Lu2Ba3O6(1 0 1) slab (space group I4/mmm), 12.6 Å thin film by r2SCAN -> ionisation energy 4.15 eV
Au2InSb(1 0 0) slab (space group Pmmn), 8.8 Å thin film by r2SCAN+rVV10 -> DOS near EF (about ±0.2 eV) 0.309 states/eV per atom
Zn2NbTi9 (space group P4/mmm), hafnium incorporated on the titanium sublattice (site 2 of 4), 1 out of 18 by LDA -> DOS near EF (about ±0.4 eV) 1.337 states/eV per atom
Sc4AuGa3 (space group Pmm2), neutral Sc interstitial, 32-atom cell, from the pure elements by N12 (remark: doubtful: it includes the strain energy of another functional's geometry) -> ΔEf 2.35 eV
SmTlS2 (space group R-3m), neutral Tl-on-Sm antisite, 28-atom cell, from the pure elements by r2SCAN (remark: doubtful: it includes the strain energy of another functional's geometry) -> ΔEf 3.83 eV
AuCoHf2(0 1 0) slab (space group P2_1/m), 8.3 Å thin film by LDA (remark: doubtful: it includes the strain energy of another functional's geometry) -> surface energy σ 2.19 J/m²
Sn3Cu2(0001) slab (space group P6_3/mmc), 12.6 Å thin film by r2SCAN -> DOS near EF (about ±0.2 eV) 0.475 states/eV per atom
RhNb3(1 1 0) slab (space group Fm-3m), 6.8 Å thin film by HSE06 -> work function Φ 4.53 eV